Task: estimate the a calculation of effective masses (r2SCAN on HSE06's structure, without spin-orbit coupling) result for divanadium pentoxide (V$_2$O$_5$) (Pmmn, no. 59).
Answer: splitting between the spin-up and spin-down valence band maxima 0.00 eV

Q: What does a calculation of effective masses (r2SCAN on HSE06's structure, without spin-orbit coupling) give for carborundum (SiC) (Pnma, no. 62)?
A: The splitting between the spin-up and spin-down valence band maxima is 0.00 eV.